Simulation summary

| Crystal | Case | Functional | Remark | Initial-state contribution to the In 1s binding energy shift from the average over In atoms in the defect-free film [eV] | Defect-induced initial-state shift in the In 1s binding energy of the same atom [eV] |
|---|---|---|---|---|---|
| amorphous In-Ga-Zn oxide (In:Ga:Zn = 3:1:1) | In atom (neighbours O at 2.16, 2.22, 2.29, 2.30 and 2.36 Å; H at 1.80 Å; nearest metal In at 3.29 Å; 1.8 Å from the defect) at interstitial H (charge -1; as H on metal; nearest metals In at 1.8 Å, In at 2.2 Å, In at 2.8 Å, Ga at 3.6 Å and In at 3.6 Å) | r2SCAN | not checked against measurements; a learned potential made the glass; the structure isn't a minimum in HSE06; usually not the lowest form at this charge; includes a lasting rearrangement of the glass; without the cell's charged background, about 0.2 eV higher per unit of positive charge; with the core hole its sign may differ | 0.22 | 0.26 |